Simulation summary

r2SCAN predicts that the neutral iodine vacancy (site 4 of 4) in Pb2AuI7 (P-1) (30-site supercell) has an average outward displacement of the defect's nearest neighbors of 0.413 Å and a largest atomic shift in the host crystal of 0.523 Å. r2SCAN predicts that the neutral yttrium vacancy (6-fold site) in Y4TeSe2 (R-3m) (28-site supercell) has an average outward displacement of the defect's nearest neighbors of -0.043 Å and a largest atomic shift in the host crystal of 0.087 Å.